formula	space group	case	method	remark	result	experiment
Cu₂MgHfO₄	P-3m1	constrained to the Cu₂CdHfO₄ lattice	vdW-DF	-	computed VBM–CBM gap 0.0 eV	-
KZn₄PO₃	P-6m2	-	MACE-MPA-0 (machine-learned potential)	-	V/N 16 Å³ per atom	-
PbTi₂SnO₆	R32	-	DFT (PBEsol)	-	computed minimum vertical band gap 1.111 eV	-
L12-ordered Fe₃Au	-	-	DFT (PBEsol)	-	computed VBM–CBM gap 0.0 eV	-
zinc-blende gallium nitride	-	ε_[111] = +1.5%, uniaxial	GW (G0W0 from PBE)	-	computed minimum vertical band gap 2.593 eV	unstrained GaN (zincblende, F-43m): band gap = 3.3 eV (low temperature)
CdSc2SnO6	P-6m2	at 3 GPa	r2SCAN+D3(BJ)-ATM	-	V/N 13 Å³ per atom	-
PbMgSSe	R3m	P = 4 GPa	DFT (PBE)	-	V/N 26 Å³ per atom	-
Cu₂SnMoS₆	R3	-	DFT (PBE)	-	V/N 20 Å³ per atom	-
ordered In₀.₄Ga₀.₄Al₀.₂As	R3m	R3m ordered phase, 14% dissimilar pairs	PBE+D3(BJ)	doubtful: it includes the strain energy of another functional's geometry	energy measured from that of the R3m ordering with an unlike-pair fraction of 43% -0.543 meV per atom	-
Te	Pm-3m	-	PBE+SOC	-	density of states within about 0.2 eV of the Fermi energy 0.579 states/eV per atom; mean magnitude of the group velocity on the Fermi surface 14.27 10⁵ m/s	-
Ca₃BPO₃	P6₃/mmc	-	SevenNet-0 (machine-learned potential)	-	elastic tensor component C44 31.13 GPa; Poisson's ratio (Hill) 0.243; longitudinal sound velocity v_l (polycrystalline) 6.373 km/s; S-wave velocity of the polycrystalline material 3.711 km/s; Debye temperature derived from elastic moduli 479.1 K	-
LiInSn2O6	Pmm2	-1.5% biaxial strain in the (001) plane	DFT (PBEsol)	-	V/N 14 Å³ per atom	-